Calculated properties

At the PBEsol+SOC level, AgAlSiS4 [I-4, tetragonal] shows a theoretical minimum direct band gap of 3.000 eV.

At the AM05 level, NaLiHgF6 [P312] (remark: doubtful: it includes the strain energy of another functional's geometry) shows a ΔH_f of -1.7 eV/atom.

According to r2SCAN meta-GGA, MgGa2HfO6 [R3] (remark: doubtful) has a harmonic mean of the directional hole effective masses of 2.325 m₀.

According to rVV10, Si2TiS3Se3 [P3m1] has a DOS within ~0.2 eV of E_F of 0.103 states/eV per atom, a Hill shear modulus of 24.73 GPa, a VRH-averaged elastic modulus E of 61.86 GPa, a single-crystal elastic constant C11 of 141.6 GPa, a single-crystal elastic constant C12 of 38.31 GPa and a single-crystal elastic constant C13 of 12.76 GPa.

At the DFT-LDA level, CuHg2GaTe2SeS [P1, triclinic] shows a cell volume per atom of 26 Å³/atom.

According to r2SCAN meta-GGA, LiSrCuClF5 [P1] has a volumetric mass density of 3.711 g/cc, an avg. NN distance r_NN of 2.007 Å, an a of 5.260 Å, a lattice parameter b of 5.282 Å, a cell parameter along the c axis of 5.414 Å and a mean F–neighbor distance (2 nearest neighbors) of 1.960 Å.

According to SOGGA, Ba2HgP2 [I4/mmm, tetragonal] has a lowest ω_opt(Γ) (< 0 if imaginary) of 35.64 cm^-1.

At the DFT (PBEsol) level, K5AuI4 [C2/m, monoclinic] shows a low-frequency dielectric constant of 6.